Computed values

Al₅Rh₂ (#194)
functional: r²SCAN
volume: 15 Å³/atom

Cu₄PdDy (#216), (110) facet
functional: r²SCAN
work function: 4.0 eV